Ti4ZnSn (space group Pmmn)
functional: DFT (r2SCAN)
D(EF) with spin-orbit interaction: 0.39 per eV per atom

Ta2Nb (space group P-3m1)
functional: DFT (r2SCAN)
D(EF) with spin-orbit interaction: 1.20 per eV per atom
E_coh with spin-orbit coupling: 7.14 eV/atom

SrCuTe2Se4 (space group I-42m)
functional: r2SCAN+rVV10
D(EF) with spin-orbit interaction: 0.38 per eV per atom

Ba2Pd6SnB (space group R-3m)
functional: DFT (r2SCAN)
D(EF) with spin-orbit interaction: 0.55 per eV per atom

SrPtCu (space group Imma)
functional: DFT (r2SCAN)
D(EF) with spin-orbit interaction: 0.23 per eV per atom

Ca3Pt4Cd8 (space group Fm-3m)
functional: DFT (r2SCAN)
D(EF) with spin-orbit interaction: 0.46 per eV per atom

UTaN2 (space group Pnma)
functional: DFT (r2SCAN)
D(EF) with spin-orbit interaction: 0.46 per eV per atom

Cu4Au3 (space group I4/mmm)
functional: DFT (r2SCAN)
D(EF) with spin-orbit interaction: 0.29 per eV per atom

LaTiSn (space group P4/nmm)
functional: DFT (r2SCAN)
D(EF) with spin-orbit interaction: 0.61 per eV per atom

Na2ScPaS4 (space group P2/m)
functional: DFT (r2SCAN)
D(EF) with spin-orbit interaction: 0.43 per eV per atom

NbRhIrCu (space group F-43m)
functional: DFT (r2SCAN)
D(EF) with spin-orbit interaction: 0.19 per eV per atom
E_coh with spin-orbit coupling: 5.87 eV/atom

TaAlB (space group Cmcm)
functional: DFT (r2SCAN)
D(EF) with spin-orbit interaction: 0.33 per eV per atom
E_coh with spin-orbit coupling: 6.32 eV/atom

ZrTa2Ir9 (space group P4/mmm)
functional: DFT (r2SCAN)
D(EF) with spin-orbit interaction: 0.43 per eV per atom
E_coh with spin-orbit coupling: 7.28 eV/atom

Zr6PtZn5 (space group Immm)
functional: DFT (r2SCAN)
D(EF) with spin-orbit interaction: 0.65 per eV per atom
E_coh with spin-orbit coupling: 4.24 eV/atom

Ti5TaOs4 (space group P4/mmm)
functional: DFT (r2SCAN)
D(EF) with spin-orbit interaction: 0.41 per eV per atom
E_coh with spin-orbit coupling: 6.83 eV/atom

Ca2YMgTe4 (space group P2/m)
functional: r2SCAN+rVV10
D(EF) with spin-orbit interaction: 0.32 per eV per atom

Ta4ZnAlC2 (space group P-6m2)
functional: DFT (r2SCAN)
D(EF) with spin-orbit interaction: 0.40 per eV per atom
E_coh with spin-orbit coupling: 6.81 eV/atom

SrIr2Sb2 (space group P2_1/m)
functional: DFT (r2SCAN)
D(EF) with spin-orbit interaction: 0.48 per eV per atom

Ba8Au5F (space group I-4)
functional: DFT (r2SCAN)
D(EF) with spin-orbit interaction: 0.69 per eV per atom

SrCaZnSn (space group F-43m)
functional: DFT (r2SCAN)
D(EF) with spin-orbit interaction: 0.06 per eV per atom

Sc3HfGa4 (space group Pmma)
functional: DFT (r2SCAN)
D(EF) with spin-orbit interaction: 0.50 per eV per atom

Cs5Au2Po (space group I4/mcm)
functional: DFT (r2SCAN)
D(EF) with spin-orbit interaction: 0.63 per eV per atom

YScPt2 (space group P2_1/m)
functional: DFT (r2SCAN)
D(EF) with spin-orbit interaction: 0.51 per eV per atom
E_coh with spin-orbit coupling: 5.86 eV/atom

Na3Mn3USe8 (space group R-3m)
functional: DFT (r2SCAN)
D(EF) with spin-orbit interaction: 0.37 per eV per atom

IrPtP (space group F-43m)
functional: DFT (r2SCAN)
D(EF) with spin-orbit interaction: 0.49 per eV per atom
E_coh with spin-orbit coupling: 5.30 eV/atom

NiSbAs (space group Pmn2_1)
functional: DFT (r2SCAN)
D(EF) with spin-orbit interaction: 0.41 per eV per atom

V2Pt9Zn (space group P4/mmm)
functional: DFT (r2SCAN)
D(EF) with spin-orbit interaction: 0.71 per eV per atom
E_coh with spin-orbit coupling: 5.24 eV/atom

Am2Ru2O7 (space group Fd-3m)
functional: DFT (r2SCAN)
D(EF) with spin-orbit interaction: 0.32 per eV per atom

CaCu5-type ThNi5
functional: DFT (r2SCAN)
D(EF) with spin-orbit interaction: 0.78 per eV per atom

Ti4C2SbAs (space group P-6m2)
functional: DFT (r2SCAN)
D(EF) with spin-orbit interaction: 0.55 per eV per atom

WIr3Ga2 (space group P4/mmm)
functional: DFT (r2SCAN)
D(EF) with spin-orbit interaction: 0.36 per eV per atom

V4Mo3Sn (space group P4/mmm)
functional: DFT (r2SCAN)
D(EF) with spin-orbit interaction: 0.52 per eV per atom